Calculated properties

scalar-relativistic CCSD(T) predicts that a free pair of neutral beryllium and palladium atoms (lowest electronic state found, spin-unrestricted) (remark: unlike r2SCAN's) has a difference between the numbers of majority- and minority-spin electrons at 0.2 Å of 0.00.
scalar-relativistic r2SCAN gives a free pair of neutral boron and krypton atoms (lowest electronic state found, spin-unrestricted) a difference between the numbers of majority- and minority-spin electrons at 0.4 Å of 3, a difference between the numbers of majority- and minority-spin electrons at 0.45 Å of 3, a difference between the numbers of majority- and minority-spin electrons at 0.5 Å of 3, a difference between the numbers of majority- and minority-spin electrons at 0.6 Å of 3, a difference between the numbers of majority- and minority-spin electrons at 0.7 Å of 3 and a difference between the numbers of majority- and minority-spin electrons at 0.8 Å of 1.
scalar-relativistic r2SCAN gives a free pair of neutral aluminum and titanium atoms (lowest electronic state found, spin-unrestricted) a difference between the numbers of majority- and minority-spin electrons at 0.45 Å of 1, a difference between the numbers of majority- and minority-spin electrons at 0.5 Å of 1, a difference between the numbers of majority- and minority-spin electrons at 0.6 Å of 1, a difference between the numbers of majority- and minority-spin electrons at 0.7 Å of 1, a difference between the numbers of majority- and minority-spin electrons at 0.8 Å of 3 and a difference between the numbers of majority- and minority-spin electrons at 0.9 Å of 5.
scalar-relativistic r2SCAN gives a free pair of neutral hydrogen and arsenic atoms (lowest electronic state found, spin-unrestricted) a difference between the numbers of majority- and minority-spin electrons at 0.05 Å of 2, a difference between the numbers of majority- and minority-spin electrons at 0.07 Å of 2, a difference between the numbers of majority- and minority-spin electrons at 0.1 Å of 2, a difference between the numbers of majority- and minority-spin electrons at 0.125 Å of 2, a difference between the numbers of majority- and minority-spin electrons at 0.15 Å of 2 and a difference between the numbers of majority- and minority-spin electrons at 0.2 Å of 2.
scalar-relativistic r2SCAN gives a free pair of neutral titanium and osmium atoms (lowest electronic state found, spin-unrestricted) a difference between the numbers of majority- and minority-spin electrons at 1.3 Å of 0.00, a difference between the numbers of majority- and minority-spin electrons at 1.4 Å of 0.00, a difference between the numbers of majority- and minority-spin electrons at 1.5 Å of 0.00, a difference between the numbers of majority- and minority-spin electrons at 1.6 Å of 0.00 and a difference between the numbers of majority- and minority-spin electrons at 1.8 Å of 0.00.
scalar-relativistic r2SCAN predicts that a free pair of neutral rubidium and xenon atoms (lowest electronic state found, spin-unrestricted) has a difference between the numbers of majority- and minority-spin electrons at 1.3 Å of 3, a difference between the numbers of majority- and minority-spin electrons at 1.4 Å of 1, a difference between the numbers of majority- and minority-spin electrons at 1.6 Å of 1, a difference between the numbers of majority- and minority-spin electrons at 1.8 Å of 1, a difference between the numbers of majority- and minority-spin electrons at 2 Å of 1 and a difference between the numbers of majority- and minority-spin electrons at 2.2 Å of 1.
scalar-relativistic CCSD(T) gives a free pair of neutral chlorine and calcium atoms (lowest electronic state found, spin-unrestricted) (remark: unlike r2SCAN's) a difference between the numbers of majority- and minority-spin electrons at 1 Å of 1.
scalar-relativistic Hartree-Fock predicts that an isolated pair of neutral Cd and In atoms (lowest electronic state found, spin-unrestricted) (remark: unlike r2SCAN's) has a difference between the numbers of majority- and minority-spin electrons at 0.5 Å of 3, a difference between the numbers of majority- and minority-spin electrons at 0.7 Å of 3, a difference between the numbers of majority- and minority-spin electrons at 1.6 Å of 3 and a difference between the numbers of majority- and minority-spin electrons at 1.8 Å of 3.
scalar-relativistic LDA predicts that an isolated pair of neutral P and Tl atoms (lowest electronic state found, spin-unrestricted) (remark: unlike r2SCAN's) has a difference between the numbers of majority- and minority-spin electrons at 0.4 Å of 0.00, a difference between the numbers of majority- and minority-spin electrons at 0.45 Å of 0.00, a difference between the numbers of majority- and minority-spin electrons at 0.5 Å of 0.00 and a difference between the numbers of majority- and minority-spin electrons at 2 Å of 0.00.
scalar-relativistic ωB97M-V predicts that a free pair of neutral sulfur and tellurium atoms (lowest electronic state found, spin-unrestricted) (remark: unlike r2SCAN's) has a difference between the numbers of majority- and minority-spin electrons at 0.3 Å of 0.00.
scalar-relativistic MP2 predicts that a free pair of neutral aluminum and scandium atoms (lowest electronic state found, spin-unrestricted) (remark: unlike r2SCAN's) has a difference between the numbers of majority- and minority-spin electrons at 1.1 Å of 0.00, a difference between the numbers of majority- and minority-spin electrons at 1.8 Å of 0.00 and a difference between the numbers of majority- and minority-spin electrons at 2 Å of 4.
scalar-relativistic r2SCAN gives an isolated pair of neutral In and La atoms (lowest electronic state found, spin-unrestricted) a difference between the numbers of majority- and minority-spin electrons at 1.5 Å of 0.00, a difference between the numbers of majority- and minority-spin electrons at 1.6 Å of 0.00, a difference between the numbers of majority- and minority-spin electrons at 1.8 Å of 0.00, a difference between the numbers of majority- and minority-spin electrons at 2 Å of 0.00, a difference between the numbers of majority- and minority-spin electrons at 2.2 Å of 0.00 and a difference between the numbers of majority- and minority-spin electrons at 2.4 Å of 2.
scalar-relativistic CCSD(T) gives a free pair of neutral phosphorus and rhodium atoms (lowest electronic state found, spin-unrestricted) (remark: unlike r2SCAN's) a difference between the numbers of majority- and minority-spin electrons at 0.7 Å of 0.00, a difference between the numbers of majority- and minority-spin electrons at 1.3 Å of 0.00 and a difference between the numbers of majority- and minority-spin electrons at 2 Å of 0.00.
scalar-relativistic ωB97M-V gives a free pair of neutral lithium and strontium atoms (lowest electronic state found, spin-unrestricted) (remark: unlike r2SCAN's) a difference between the numbers of majority- and minority-spin electrons at 1.3 Å of 1, a difference between the numbers of majority- and minority-spin electrons at 1.4 Å of 1, a difference between the numbers of majority- and minority-spin electrons at 1.5 Å of 1 and a difference between the numbers of majority- and minority-spin electrons at 1.6 Å of 1.
scalar-relativistic LDA predicts that a free pair of neutral calcium and yttrium atoms (lowest electronic state found, spin-unrestricted) (remark: unlike r2SCAN's) has a difference between the numbers of majority- and minority-spin electrons at 0.7 Å of 1, a difference between the numbers of majority- and minority-spin electrons at 0.8 Å of 1, a difference between the numbers of majority- and minority-spin electrons at 2 Å of 1, a difference between the numbers of majority- and minority-spin electrons at 2.6 Å of 3 and a difference between the numbers of majority- and minority-spin electrons at 2.8 Å of 3.
scalar-relativistic r2SCAN gives a free pair of neutral fluorine and potassium atoms (lowest electronic state found, spin-unrestricted) (remark: spin-contaminated, so the true ground state's may differ) a difference between the numbers of majority- and minority-spin electrons at 0.4 Å of 0.00.
scalar-relativistic r2SCAN predicts that a free pair of neutral bromine and strontium atoms (lowest electronic state found, spin-unrestricted) has a difference between the numbers of majority- and minority-spin electrons at 0.7 Å of 1, a difference between the numbers of majority- and minority-spin electrons at 0.8 Å of 1, a difference between the numbers of majority- and minority-spin electrons at 0.9 Å of 1, a difference between the numbers of majority- and minority-spin electrons at 1 Å of 3, a difference between the numbers of majority- and minority-spin electrons at 1.1 Å of 3 and a difference between the numbers of majority- and minority-spin electrons at 1.2 Å of 3.
scalar-relativistic ωB97M-V gives an isolated pair of neutral H and Cs atoms (lowest electronic state found, spin-unrestricted) (remark: unlike r2SCAN's) a difference between the numbers of majority- and minority-spin electrons at 0.2 Å of 0.00, a difference between the numbers of majority- and minority-spin electrons at 0.3 Å of 0.00, a difference between the numbers of majority- and minority-spin electrons at 0.35 Å of 0.00 and a difference between the numbers of majority- and minority-spin electrons at 0.9 Å of 0.00.
scalar-relativistic ωB97M-V predicts that a free pair of neutral hafnium and tungsten atoms (lowest electronic state found, spin-unrestricted) (remark: unlike r2SCAN's) has a difference between the numbers of majority- and minority-spin electrons at 0.45 Å of 4.
scalar-relativistic CCSD(T) predicts that an isolated pair of neutral Y and Cd atoms (lowest electronic state found, spin-unrestricted) (remark: less sure, as one determinant describes the pair poorly; unlike r2SCAN's) has a difference between the numbers of majority- and minority-spin electrons at 2.4 Å of 1.
scalar-relativistic r2SCAN predicts that a free pair of neutral aluminum and bromine atoms (lowest electronic state found, spin-unrestricted) has a difference between the numbers of majority- and minority-spin electrons at 0.7 Å of 0.00, a difference between the numbers of majority- and minority-spin electrons at 0.8 Å of 0.00, a difference between the numbers of majority- and minority-spin electrons at 0.9 Å of 0.00, a difference between the numbers of majority- and minority-spin electrons at 1 Å of 0.00, a difference between the numbers of majority- and minority-spin electrons at 1.1 Å of 0.00 and a difference between the numbers of majority- and minority-spin electrons at 1.2 Å of 0.00.
scalar-relativistic LDA predicts that a free pair of neutral oxygen and tellurium atoms (lowest electronic state found, spin-unrestricted) (remark: unlike r2SCAN's) has a difference between the numbers of majority- and minority-spin electrons at 0.45 Å of 0.00 and a difference between the numbers of majority- and minority-spin electrons at 0.5 Å of 0.00.
scalar-relativistic r2SCAN gives a free pair of neutral selenium and gold atoms (lowest electronic state found, spin-unrestricted) (remark: spin-contaminated, so the true ground state's may differ) a difference between the numbers of majority- and minority-spin electrons at 0.35 Å of 1.
scalar-relativistic r2SCAN gives a free pair of neutral silicon and hafnium atoms (lowest electronic state found, spin-unrestricted) a difference between the numbers of majority- and minority-spin electrons at 1.2 Å of 2, a difference between the numbers of majority- and minority-spin electrons at 1.3 Å of 2, a difference between the numbers of majority- and minority-spin electrons at 1.6 Å of 2 and a difference between the numbers of majority- and minority-spin electrons at 2.2 Å of 0.00.